{"formula": "Ga2AlP2As", "sg": "Pmm2", "xc": "PBEsol", "mean atomic volume [A^3/atom]": 21.0}